Calculated properties

GaSb:Hg (F-43m, N_Hg = 5.5×10²⁰ cm⁻³, 3.12% of Ga sites), ordered neutral dopants, r2SCAN+rVV10 lattice parameters of the pristine host, spin-orbit coupling neglected
functional: LAK on r2SCAN geometries
remark: the same calculation in HSE06 missed its lab check
calculated ΔE_g (undoped host, same hole density, jellium background): -0.005 eV
shift of the absorption edge to higher energy in the dopant-free host with the same number of holes in jellium: 0.466 eV
m*_opt (undoped host + jellium, same hole concentration): 0.326 mₑ
ħω_p (unscreened, undoped host with jellium background, equal hole density): 1.52 eV

cubic BN (F-43m) with C on 6.25% of the N sites (5.3×10²¹ cm⁻³), periodic array of neutral dopants, at the undoped r2SCAN lattice, no spin-orbit coupling
functional: TASK on r2SCAN geometries
remark: the same calculation in HSE06 missed its lab check
calculated ΔE_g (undoped host, same hole density, jellium background): 0.115 eV
m*_opt (undoped host + jellium, same hole concentration): 0.729 mₑ
ħω_p (unscreened, undoped host with jellium background, equal hole density): 3.17 eV

R3m-structured InGaZnO4 with 4.9×10²⁰ Ta atoms per cubic centimeter in place of 4% of its In atoms, ordered uncharged dopants in a crystal with separate gallium and zinc layers, r2SCAN-optimized lattice of the undoped material, spin-orbit effects ignored
functional: r²SCAN
remark: the same calculation in HSE06 missed its lab check
calculated ΔE_g (undoped host, same electron density, jellium background): -0.002 eV
increase in the optical gap ΔE_g,opt (undoped host, equal electron density in jellium): 1.145 eV
optical mass m_opt with the donors replaced by host atoms and jellium at the same free-electron count: 0.413 mₑ
bare free-carrier plasmon energy of the impurity-free host with the same number of added electrons in jellium: 1.81 eV

Si3Ge (P-4m2) with Sb on 0.521% of the Si sites (1.9×10²⁰ cm⁻³), ordered alloy, periodic array of neutral dopants, site beside 2 Si and 2 Ge, at the undoped r2SCAN lattice, site symmetry mm2, no spin-orbit coupling
functional: LAK on r2SCAN geometries
remark: the same calculation in HSE06 missed its lab check; another form is close in energy, and other methods may prefer it
calculated ΔE_g (undoped host, same electron density, jellium background): 0.002 eV

cubic SrTiO3 (Pm-3m) containing 2.1×10²¹ cm⁻³ substitutional Y on Sr sites (12.5% site fraction), neutral dopants in a periodic supercell, undoped r2SCAN lattice parameters, without SOC
functional: LAK on r2SCAN geometries
remark: the same calculation in HSE06 missed its lab check; forms that distort the whole host were lower
calculated ΔE_g (undoped host, same electron density, jellium background): 0.181 eV
optical mass m_opt with the donors replaced by host atoms and jellium at the same free-electron count: 0.824 mₑ
bare free-carrier plasmon energy of the impurity-free host with the same number of added electrons in jellium: 1.87 eV

Sb-doped 2H-MoTe2 (P63/mmc) with 2.08% of Te sites substituted (5.4×10²⁰ cm⁻³), bulk layered compound, periodic impurities in the neutral charge state, lattice vectors from r2SCAN+rVV10 before doping, SOC off
functional: r2SCAN on r2SCAN+rVV10 geometries
remark: the same calculation in HSE06 missed its lab check
calculated ΔE_g (undoped host, same hole density, jellium background): 0.005 eV

As-substituted ZnO (P63mc, Zn-site dopant fraction 1.39%, dopant density 5.9×10²⁰ cm⁻³), q = 0 dopants in a periodic supercell, undoped-host r2SCAN lattice parameters, site symmetry C_s, scalar-relativistic
functional: LAK on r2SCAN geometries
remark: the same calculation in HSE06 missed its lab check; another form is close in energy, and other methods may prefer it
calculated ΔE_g (undoped host, same electron density, jellium background): -0.004 eV
increase in the optical gap ΔE_g,opt (undoped host, equal electron density in jellium): 0.920 eV
optical mass m_opt with the donors replaced by host atoms and jellium at the same free-electron count: 0.398 mₑ
bare free-carrier plasmon energy of the impurity-free host with the same number of added electrons in jellium: 1.43 eV

cubic diamond (Fd-3m) with 1.56% substitution of C by As (dopant density 2.8×10²¹ cm⁻³), neutral dopants in a periodic supercell, undoped r2SCAN lattice parameters, without SOC
functional: LAK on r2SCAN geometries
remark: the same calculation in HSE06 missed its lab check
calculated ΔE_g (undoped host, same electron density, jellium background): -0.015 eV
optical mass m_opt with the donors replaced by host atoms and jellium at the same free-electron count: 0.430 mₑ
bare free-carrier plasmon energy of the impurity-free host with the same number of added electrons in jellium: 2.98 eV

P-4m2 phase of Si3Ge with beryllium substituted for 6.25% of its germanium atoms (7.5×10²⁰ dopants per cm³), non-SOC calculation, ordered alloy host at its undoped r2SCAN lattice constants, periodic neutral impurity array
functional: HSE06 on r2SCAN geometries
remark: this method missed its lab check
calculated ΔE_g (undoped host, same hole density, jellium background): -0.019 eV
m*_opt (undoped host + jellium, same hole concentration): 0.371 mₑ
ħω_p (unscreened, undoped host with jellium background, equal hole density): 2.37 eV